DFT results

Crystal, Symmetry, Theory, Atomic volume [Å³ per atom]
RbPt2S3, R-3m, r2SCAN+rVV10, 24